WC gives a 2D sheet of MoNb2S6 a near-Fermi-level density of states (DOS, window half-width ≈ 0.4 eV) of 0.612 states/eV per atom. DFT-PBEsol gives In substituting for Sn in RuSn2 (space group I4/mcm) (1 in 16) a substitutional energy of 0.31 eV. DFT-HSE06 gives the point defect Si(C) in rhombohedral CHf2N (space group R3m) (1 in 7) a near-Fermi-level density of states (DOS, window half-width ≈ 0.4 eV) of 0.251 states/eV per atom. DFT-PBEsol gives CdZnSe2 (space group R3m) a V/N of 25.2 Å^3/atom. PET-MAD-S 1.6 (machine-learned potential) predicts that tetragonal Ca5Ga(110) surface (space group P4/mmm) (7.9 Å film) has a γ_surf of 0.57 J/m². DFT-PBEsol gives tetragonal AuMgY2(110) surface (space group P4/mmm) (12.9 Å film) a near-Fermi-level density of states (DOS, window half-width ≈ 0.2 eV) of 0.979 states/eV per atom. DFT-HSE06 gives the (100) surface of TiPd2Au4 (space group C2/m) (13.5 Å film) (remark: doubtful: it includes the strain energy of another functional's geometry) a γ_surf of 1.37 J/m². DFT (LDA) predicts that D022 vanadium trialuminide(100) surface (3.7 Å film) has a near-Fermi-level density of states (DOS, window half-width ≈ 0.2 eV) of 0.852 states/eV per atom, a spin polarization near EF of -7.51 % and a maximum site-projected spin moment of 1.288 μ_B.